DFT results

* am-InGaZnO4, O atom (bonded to 2 Ga and 1 Zn; 2.74 Å from the defect) at an O vacancy holding two H (charge 0; as two H on metals; the missing O was bonded to 1 In, 1 Ga and 1 Zn; nearest metals Ga at 1.8 Å, Zn at 2.2 Å, In at 2.3 Å, Zn at 2.8 Å and Ga at 3.6 Å): LAK on r2SCAN geometries (remark: such values missed their lab check; a learned potential made the glass; includes a lasting rearrangement of the glass) C_Q(¹⁷O) 4.40 MHz
* Si-Si bond cleavage in SiH2(SiH3)-SiH3 (a cluster model of silicon) by NH2O⁻ in aqueous solution, associative alternative to the lowest reaction path identified, at 1 M etchant with 3 more explicit waters: ωB97M-V/C-PCM//B3LYP-D4 (remark: this method missed its lab check) ΔG‡ at 25 °C (maximum rise in G from the reactants or any prior minimum) 65.7 kJ/mol
* Re grown pseudomorphically on Ti(0001), coverage of 1 monolayer: r2SCAN+rVV10 (remark: the slab's magnetism may be an artefact) WF 4.79 eV, minimum first-layer–substrate Ti distance 2.42 Å, unsigned Hirshfeld spin moment per atom in the outermost layer 0.00 μ_B, εd − EF (top layer) -0.29 eV
* Mg-doped, O-deficient tetragonal Hf0.5Zr0.5O2 (P42/nmc) with Mg on 3.12% of cation sites and compensating vacancies on 1.56% of O sites, polar-phase (111) in-plane lattice, ε∥ = +3%, this phase in its lowest-energy epitaxial orientation, single quasirandom Zr16Hf15MgO63 supercell: DFT (LDA) (remark: the same calculation in r2SCAN+rVV10 missed its lab check; the tetragonal cell is distorted, and is tetragonal only on average) energy relative to the polar orthorhombic Pca2_1 film -10.5 meV per formula unit
* gas-phase dissociative ionization e⁻ + BMe3(OH2) → BMe3⁺ + H2O + 2 e⁻: B2GP-PLYP-D3(BJ)//ωB97X-D3(BJ) (remark: not checked against measurements) thermochemical threshold Eth(0 K) 9.81 eV
* gas-phase reaction dmbd → CH3C(CH2)C(CH2)CH2 + H, dmbd: 2,3-dimethylbutadiene: a collision-limit estimate on PBE0-D3(BJ) with Lindemann falloff (remark: not checked against measurements) log₁₀ kub (s⁻¹), upper bound at T = 300 °C and p(N2) = 100 Pa -15.6
* O overlayer of adatoms on Al-terminated Al3Ta(110), periodic surface cell of 1.4 square nanometres: optB88-vdW//rev-vdW-DF2 (remark: not checked against measurements) E_f per adsorbate at 0.7 nm⁻² (average, referenced to O2(g)) -4.11 eV
* reaction TiHCpCl2* → TiCpCl2* + H* on Al-terminated Al3Ti(110): harmonic transition-state theory on r2SCAN+rVV10//rev-vdW-DF2 (remark: the same calculation in rev-vdW-DF2 missed its lab check on barriers; may include the slab's own magnetism) base-10 logarithm of the forward reaction rate constant in s⁻¹ at 200 °C 8.4, base-10 logarithm of the forward reaction rate constant in s⁻¹ at 300 °C 9.2, base-10 logarithm of the forward reaction rate constant in s⁻¹ at 400 °C 9.8, log10 of the reverse reaction rate per site in s⁻¹ at unit coverages and 300 °C 10.0
* cleavage of the C2F3–Br bond in gas-phase C2F3Br, parent molecule: bromotrifluoroethylene: B2GP-PLYP-D3(BJ)//ωB97X-D3(BJ) (remark: not checked against measurements) bond dissociation energy at 0 K 3.45 eV
* gaseous Te(CF3)Cl, name: chloro(trifluoromethyl)tellurium: PBE0-D3(BJ)//ωB97X-D3(BJ) (remark: not checked against measurements) vertical IE 9.14 eV, ionization energy (adiabatic) 8.96 eV, vertical electron affinity 1.01 eV, EA (adiabatic) 2.06 eV, vertical detachment energy of the anion 3.55 eV
* 2H-MoS2 (P63/mmc) with Ta on 2% of the Mo sites (3.7×10²⁰ cm⁻³), bulk layered crystal, periodic array of neutral dopants, at the undoped r2SCAN+rVV10 lattice, no spin-orbit coupling: LAK on r2SCAN+rVV10 geometries (remark: not checked against measurements) E_VBM − EF of the pure host at equal hole concentration with a homogeneous compensating background charge 0.243 eV
* surface dissociation step SiHI* + * → SiH* + I* on Co/Si-terminated CoSi(100): rev-vdW-DF2 (remark: this method missed its lab check; a bond is so stretched that an adsorbate may be little more than its pieces) forward activation barrier from the adsorbed reactant 0.23 eV
* two-atom system of uncharged B and Tl in free space, collision: head-on, energy: CM frame, electronic state: lowest found: scalar-relativistic PBE0 (remark: not checked against measurements; lacks spin-orbit coupling, which matters here) turning-point distance for a collision energy of 1 eV 1.686 Å, turning-point distance for a collision energy of 3 eV 1.574 Å, turning-point distance for a collision energy of 10 eV 1.369 Å, turning-point distance for a collision energy of 30 eV 1.131 Å, turning-point distance for a collision energy of 100 eV 0.865 Å
* noncentrosymmetric orthorhombic Pca2₁ polymorph of Hf0.75Zr0.25O2, cell and ions relaxed to zero stress, single Hf24Zr8O64 SQS cell: hybrid DFT (HSE06) computed bandgap 5.84 eV
* SiO2 (amorphous, dried, strained and exposed Si, free OH: 1.4/nm²), Cl atom (bonded to Si of the surface) of reacted AlCl3 (split into AlCl2 (on O) and Cl (on Si)), adsorbate coverage of 0.69 per nm²: r2SCAN ΔSCF on r2SCAN+rVV10 geometries (remark: its lab check passed, but had no case like this; one small patch, and a learned potential made the glass; the surface is metastable, as it has a lower form; other products may be lower) Cl 2p3/2 core-electron binding energy (CEBE) from the adsorbate-free substrate's vacuum level on a scale anchored to one measured line 205.76 eV
* the reaction NH2* → NH* + H* on Ru(10-11): harmonic transition-state theory on r2SCAN+rVV10//rev-vdW-DF2 (remark: the same calculation in rev-vdW-DF2 missed its lab check on barriers) base-10 logarithm of the forward reaction rate constant in s⁻¹ at 200 °C 7.3, base-10 logarithm of the forward reaction rate constant in s⁻¹ at 300 °C 8.3, base-10 logarithm of the forward reaction rate constant in s⁻¹ at 400 °C 9.1, log10 of the reverse reaction rate per site in s⁻¹ at unit coverages and 300 °C 0.6